Computed values

Within PBEsol, an isolated sheet of AlIn₅TeSe₃S₂ (remark: doubtful: the cell and its end members may not have kept one structure) is found to have an energy of mixing from In6TeSe3S2 and Al6TeSe3S2 as such sheets of -8.479 meV/atom. A (0 1 0) slab of AlBP₂ (#8) (5.0 Å thick film) was studied in r2SCAN (remark: doubtful: it includes the strain energy of another functional's geometry), where its surface energy equals 1.1 J/m2. A (10-10) slab of ordered Sn₀.₅Si₀.₅C (#186) (14.5 Å thick film) was studied in PBE, where its surface energy equals 1.6 J/m2. TaNb₂CN₂ (#71) was studied in PBE, where its formation energy equals -0.9 eV/atom. Within PBEsol, a neutral Al-on-Ti antisite defect (AlTi) in TiCuAl₂ (#123) (supercell size: 32 atoms) is found to have a density of states within about 0.4 eV of the Fermi level of 0.431 states/eV per atom. TiSn2Se6 (C2/m) was studied in PBE+D3(BJ), where its mean spacing of the layers equals 5.837 Å. Within r2SCAN, a (1 0 0) slab of YTaO₄ (#4) (10.2 Å thick film) is found to have an electron affinity of 3.5 eV. A sheet of TiSnSSe3 (Cm) (1 layer) was studied in PBE+D3(BJ), where its work function equals 5.6 eV. Ge-site Sb (SbGe) (site 5 of 6) in ordered Sn₀.₄Ge₀.₆ (#8) (8.33% Sb doping) was studied in PBEsol, where its lattice constant a equals 14.25 Å, its lattice constant b equals 4.328 Å, its lattice constant c equals 10.52 Å, its mean distance from the doped site to its 4 nearest neighbours equals 2.839 Å and its change in volume per atom equals 3.164 %. Hf2CuAl3 (Cm) was studied in MACE-MPA-0 (machine-learned potential), where its formation energy equals -0.4 eV/atom. Within LDA, S-site As (AsS) (next to 2 Ta and 1 W) in TaW₂MoS₈ (#25) (1 out of 16) is found to have a density of states within about 0.4 eV of the Fermi level of 0.277 states/eV per atom. Within r2SCAN, Cd6TeSSe4 (Cm) is found to have a hole mass (harmonic mean over directions) of 0.312 m_e and an energy of mixing from Cd3SSe2 and Cd3TeSe2 in the Cmc21 structure of 2.942 meV/atom. The (001) surface of Ni3Al4 (C2/m) (13.6 Å film) was studied in vdW-DF-cx, where its surface energy equals 1.9 J/m2. YNi5 (P6/mmm) was studied in rSCAN, where its net magnetic moment equals 0.3 μB/atom. Within HSE06, a (0 1 0) slab of YCN (#12) (5.6 Å thick film) is found to have a computed band gap of 1.0 eV. Within PET-OMAD-S (machine-learned potential), SiC₃ (#115) (remark: doubtful: the cell and its end members may not have kept one structure) is found to have an energy of mixing from C and Si in the Fd-3m structure of 391.3 meV/atom.